Computed values

Sb_Si substitutional defect at the (103) symmetric [010]-tilt grain boundary in C11b WSi₂, solute coverage of one atom per 1.00 nm² by r2SCAN (remark: not checked against measurements) => minimum segregation energy over all sites, relative to a substitutional site in bulk WSi₂ (negative if bound) -0.44 eV
Sb substituting for Si at the coincidence interface of tetragonal WSi2(110) with Si-terminated 3C-SiC(111), A = 0.71 nm² per solute, coincidence lattice of 4:9 surface meshes, azimuthal rotation 0.2°, SiC strained by -1.7% and -2.5% by RPBE (remark: not checked against measurements; an idealized interface, with no sites tried inside the SiC) => minimum segregation energy over all sites, relative to a substitutional site in bulk WSi₂ (negative if bound) -1.55 eV
S substituting for Si at the coincidence interface of tetragonal WSi₂(110) with N-terminated TiN(111), A = 0.71 nm² per solute, coincidence lattice of 4:9 surface meshes, azimuthal rotation 0.2°, TiN strained by 1.2% and 0.4% by PBEsol (remark: not checked against measurements; an idealized interface, with no sites tried inside the TiN) => minimum segregation energy over all sites, relative to a substitutional site in bulk WSi₂ (negative if bound) -1.56 eV